Calculated properties

RPBE predicts that a (110)-oriented Cu2Cd5InS8 surface (space group P-42m, tetragonal) (slab: large) has a RPBE adsorption energy of H of -0.79 eV, a DFT-RPBE OH adsorption energy of 0.75 eV and a RPBE ΔΔE_ads (H − OH) of -1.54 eV.
DFT-r2SCAN predicts that SrHf2ZrN4 (space group P2/m, monoclinic) has a bulk modulus K of 216 GPa.